Computed values

PBEsol ΔSCF on r²SCAN+rVV10 geometries predicts that a Zr atom (in C6H18N3Zr; bonded to 3 N, and to 3 O of the surface) of the adsorbed product of the step O-H* + Zr(NMe2)4 → O-Zr(NMe2)3* + HNMe2 on hydroxylated monoclinic ZrO2(001), with 7.5 bridging OH per nm² (coverage 0.93 per nm²) (remark: not checked against measurements; the product may have lower forms; less sure for a transition metal in a compound) has a core-level binding-energy shift of Zr 3d5/2 with respect to Zr bonded to 4 N in Zr(NMe2)4 vapor of 0.37 eV.
DD-PBE0 on HSE06 geometries gives Mg_Al-Si_Al in α-alumina [R-3c, #167] (q = +1, S = 1/2, approximately C1 symmetry) a sum of Al atomic spin populations of -0.02 electrons, a sum of Mg atomic spin populations of 0.00 electrons, a sum of O atomic spin populations of 1.02 electrons and a sum of Si atomic spin populations of 0.00 electrons.
HSE06 gives La_Zr-Sr_Hf in HZO [Pc, #7] (polar orthorhombic phase, Hf and Zr in alternate (001) planes, charge 0, spin 1/2, about C1 symmetry, nucleus: O with 2 Zr at 2.06 to 2.13 Å and 1 Hf at 2.15 Å, 2.75 Å from the atom with the most spin) (remark: the defect's images may have set the spin's place) a principal component of A(¹⁷O) with the smallest absolute value of 0.38 MHz, a ¹⁷O A-tensor eigenvalue of intermediate magnitude of 0.55 MHz, a ¹⁷O A-tensor eigenvalue of largest magnitude of -12.5 MHz and a core correction A_1c to the ¹⁷O Fermi-contact hyperfine coupling of 3.54 MHz.
HSE06-D3(BJ)//r²SCAN+rVV10 gives the reaction N-H* + N-ZnEt* → (N)2Zn* + C2H6 (later ligand exchange; following N-H* + ZnEt2 → N-ZnEt* + C2H6; the grafted Zn is bonded to one N and one NH2 of the surface) on NH2/NH-terminated β-Si3N4(0001) (6.0 and 6.0 nm⁻², respectively) (lateral cell size 1.50 nm²) (remark: not checked against measurements; may be largely strain) an energy of the separated products relative to the initial state of 0.80 eV, a reaction energy excluding product desorption of 0.58 eV and a gaseous product desorption energy of 0.21 eV.
rev-vdW-DF2 predicts that the surface reaction SiCl3CH3* → CH3* + SiCl3* on tetragonal MoSi2(110) (Mo/Si termination) (remark: DFT didn't follow the whole path) has a d(C–Si) at the transition state for the bond being cleaved of 2.51 Å, a rigid-slab imaginary frequency at the first-order saddle point, given as a positive number of 301 cm⁻¹, a net charge on the adsorbate at the saddle point (Bader partitioning) of -0.86 e and a ZPE correction to the forward barrier of -0.09 eV.
PBEsol predicts that volume diffusion of In in fcc Ir (remark: the same calculation in r2SCAN missed its lab check) has an energy difference between substitutional In and the most stable state of In there of 0.00 eV and an energy of the In–vacancy complex on Ir sites above the most stable In configuration there of 1.52 eV.
HSE06 ΔSCF on r²SCAN geometries predicts that Pt_Ga in gallium phosphide (charge -3, atom: Ga with 4 P at 2.30 to 2.39 Å, 3.8 Å from the defect) (remark: such values missed their lab check, which had only other elements; one k-point can split like atoms by about 0.3 eV) has a binding-energy shift of the Ga 2p photoemission peak from its position in the defect-free material of -1.10 eV.
rev-vdW-DF2//r²SCAN+rVV10 gives the etch step *RuCl3 + *Cl → RuCl4(g) (the Ru is an adatom, and takes Cl from the terrace) on RuAl(110) with 6.0 Cl per nm² on its terrace (1.00 nm² cell) (remark: not checked against measurements; its electronic state is in doubt; r2SCAN+rVV10's magnetism here may be an artefact) a ΔE_r for forming the adsorbed products, before they desorb of 0.06 eV.